Computed values

## aqueous cleavage of the Si-O bond of Si(OH)-O at a bridgehead of the cage Si(OSiH2O)3SiH (a cluster model of SiO2) by HF with H3O⁺, 3 further explicit waters, etchant at 1 mol/L, its parts already together, associative path
LC-ωPBE-D3(BJ)/SMD//B3LYP-D4 results
remark: this method missed its lab check; the change with temperature is unreliable
base-10 logarithm of the per-bond Eyring rate in s⁻¹ at 80 °C and a pre-associated etchant concentration of 1 mol L⁻¹: 0.1

## EI fragmentation SnH₃(CF₃) + e⁻ → [CF₃]⁺ + SnH₃ + 2e⁻ (gas phase)
PBE0-D3(BJ)//ωB97X-D3(BJ) results
remark: not checked against measurements
0 K thermochemical threshold energy: 11.77 eV

## Si0.5Ge0.5(100)-(2×1), with one H on each dimer atom, after replacing 0.8 H per nm² by Cl, 1.23 nm² cell
RPBE//r²SCAN+rVV10 results
remark: one random arrangement of the alloy; r2SCAN+rVV10 missed its lab check on level shifts
vacuum level shift relative to the unmodified surface, referenced to the electrostatic potential deep in the slab: 0.18 eV

## the reaction CH2NH* → CH2* + NH* on Ni(111)
RPBE//rev-vdW-DF2 results
activation energy from the adsorbed reactant: 0.88 eV
energy of the activated complex relative to the reactant in the gas phase: 0.47 eV

## beta-silicon nitride, germanium at the nitrogen position, charge -2, spin 1/2, on the N site with 3 Si at a mean 1.74 Å, about Cs symmetry, nucleus: N with 3 Si at 1.74 to 1.75 Å, 2.67 Å from the atom with the most spin
r²SCAN on HSE06 geometries results
remark: this charge is never the stable one; in a test radical the isotropic part was over 25% off the all-electron value
a_iso(¹⁴N): 3.57 MHz
¹⁴N dipolar HFCC A_dip (A∥ = A_iso + 2A_dip): 1.03 MHz

## the gas-phase dissociation AlCpH⁻ (rearranged) → AlCp + H⁻
ωB97M-V//ωB97X-D3(BJ) results
remark: not checked against measurements
D(0 K): 1.48 eV

## a-HfO₂/a-InGaZn₄O₇ interface with a nearby oxygen vacancy, 3.1 Å into the amorphous HfO2 from interface 2, at a site bonded to 3 Hf + 1 Zn, Fermi level at the VBM of amorphous InGaZn4O7, against O2 molecules
HSE06 hybrid DFT results
remark: one site in one model; a nearby site is lower; a lower state of another sort isn't counted; not converged with the cell's size; a lower structure may be missing; not checked against measurements
formation energy of the +2 charge state: -2.03 eV

## amorphous HfOF2, reaction HfCl4* → Hf vacancy + HfCl4(g) at a top Hf atom (originally bonded to 6 F), 1.39 nm² cell
RPBE//r²SCAN+rVV10 results
remark: not checked against measurements; a state may be metastable; one site of one small amorphous model
desorption energy of the volatile etch product: -0.55 eV

## hydrogen interstitial defect in amorphous In-Ga-Zn oxide of metal composition In:Ga:Zn = 2:3:1, charge -1, as a hydroxyl whose O is bonded to Ga at 1.90 Å, In at 2.24 Å, In at 2.57 Å, with the next O 1.85 Å from H
r2SCAN meta-GGA results
remark: a learned potential made the glass; this method's wavenumbers just missed their lab check
harmonic O–H bond-stretching wavenumber: 3285 cm^-1
d(O–H): 0.989 angstrom
QB(H): 0.63 e

## F_i in a-InGaZnO₄, at a site where it rests at charge -1 as a fluoride ion, with F bonded to Ga at 1.93 Å, In at 2.13 Å, Fermi level at the conduction band minimum, against ½F2
DD-PBE0 results
remark: a learned potential made the glass; not checked against measurements; one site in one model
energy required to form the defect in charge state -1: -3.91 eV

## O_i point defect near the interface of a-HfO₂ on a-InGaZnO₄, 0.5 Å into the amorphous HfO2 from interface 1, bonded to 1 O + 1 Zn at charge +2, bonded to 1 Hf + 1 In + 1 Zn at charge -2
r2SCAN meta-GGA results
remark: one site in one model; one charge is only metastable; the glass itself may hold the carrier; its depth differs with its charge; the same calculation in HSE06 missed its lab check
ε(+1/0) − E_VBM, a-InGaZnO₄: 0.10 eV
ε(0/-1) − E_VBM, a-InGaZnO₄: 1.53 eV

## alpha-aluminium oxide, hydrogen-carbon pair (Hᵢ–C_Al), charge +2, C1 symmetry, atom: the defect's H, with 1 O as neighbours
r2SCAN meta-GGA results
remark: may depend on the cell's size and k-points
maximum eigenvalue of the atom's 3×3 on-site Hessian block (all other atoms frozen): 28.9 eV/Å²
second-largest eigenvalue of the single-atom Hessian (all other atoms frozen): 6.13 eV/Å²
on-site force constant along the softest direction (all other atoms fixed): 4.44 eV/Å²
H − D isotopic difference in harmonic zero-point vibrational energy (ZPVE): 92 meV

## ferroelectric Pca2_1 Hf₀.₅Zr₀.₅O₂(111) film sandwiched between Ru(0001) electrodes under short-circuit conditions, 6 cation planes thick, ordered alloy, hcp Ru strained to fit the film, abrupt single-domain model, polarization counted from cubic fluorite, with Al in place of all the outermost cations and 1/2 O removed for each outermost cation at its top interface, polarized away from the top interface
TASK on r²SCAN+rVV10 geometries results
remark: the same calculation in HSE06 missed its lab check
n-type SBH (polarization away from the interface): 2.32 eV
Φn (P pointing toward the interface): 2.36 eV
Schottky barrier for holes ΦBp (P away from the contact): 2.98 eV
hole SBH at the interface on the head side of the polarization vector: 2.93 eV

## LaPtAl [Pnma, No. 62], r2SCAN structure, axes b < a < c
r2SCAN meta-GGA results
a-axis ρ₀λ figure of merit in the constant-mean-free-path approximation: 25.5 ×10⁻¹⁶ Ω m²
ρ₀λ product along b (constant mean free path approximation): 27.5 ×10⁻¹⁶ Ω m²
ρ₀λ product along c (constant mean free path approximation): 39.6 ×10⁻¹⁶ Ω m²
resistivity × mean free path (constant MFP, based on direction-averaged conductivity): 29.8 ×10⁻¹⁶ Ω m²

## an isolated pair of neutral Cd and Tl atoms, lowest electronic state found, relative to the separate atoms
scalar-relativistic ωB97M-V results
remark: not checked against measurements; lacks spin-orbit coupling, which matters here
interaction potential at an internuclear distance of 2 Å: 5.145 eV
interaction potential at an internuclear distance of 2.2 Å: 2.115 eV
interaction potential at an internuclear distance of 2.4 Å: 0.745 eV
interaction potential at an internuclear distance of 2.6 Å: 0.137 eV
interaction potential at an internuclear distance of 2.8 Å: -0.116 eV

## amorphous Si4O5N2, one Ne atom
transition-state theory on r²SCAN on r²SCAN+rVV10 geometries results
remark: not checked against measurements; a learned potential made the glass; uncertain by an order of magnitude or more; a real film may be far more permeable; in some cells the top is approximate, as no saddle converged, or the barrier is only a lower bound for its path
5-cell median of log₁₀ permeability at 25 °C in the dilute limit, with permeability in mol·m/(m²·s·Pa): -27.0
5-cell median of log₁₀ permeability at 200 °C in the dilute limit, with permeability in mol·m/(m²·s·Pa): -22.0
5-cell median of log₁₀ permeability at 400 °C in the dilute limit, with permeability in mol·m/(m²·s·Pa): -19.5
5-cell median of log₁₀ permeability at 900 °C in the dilute limit, with permeability in mol·m/(m²·s·Pa): -16.9